DFT results

Crystal; Space group; System; Theory; Remark; Result
tetragonal Mg2LaSi2; No. 123; Pb_Si center, 1 in 16; DFT (LDA); doubtful: it includes the strain energy of another functional's geometry; substitution energy E_sub 0.64 eV
monoclinic Cu4Zn2SnGeSeS3Te4; No. 8; -; DFT-PBEsol; -; formation energy referenced to the Cm phases of Cu4Zn2Sn2SeS3Te4 and Cu4Zn2Ge2SeS3Te4 5.332 meV/atom
hexagonal KZnSb; No. 187; -; optB86b-vdW; -; calculated VBM–CBM gap 0.32 eV
tetragonal VCu2(001) slab; No. 139; 11.3 Å film; DFT-PBEsol; -; mean density of states in a window of roughly ±0.2 eV centred on E_F 1.058 states/eV per atom
tetragonal SrCaTe4; No. 125; -; DFT-r2SCAN; -; m_h* (harmonic average over directions) 0.341 mₑ
rhombohedral Ba2PbB6O12; No. 148; V_O[0] center (next to 1 B), 42-atom cell, from the pure elements; DFT-PBEsol; -; E_form 5.95 eV
Hf4S3Se5; Pm; Bi substituting for Se (site 2 of 5), 1 in 10; r2SCAN+D3(BJ); doubtful; "net μ_spin per cell 0.112 μ_B; maximum local spin moment 0.035 μ_B"
tetragonal Ni4InSn6(001) slab; No. 121; 9.4 Å film; DFT-HSE06; doubtful: it includes the strain energy of another functional's geometry; specific surface energy 0.61 J/m^2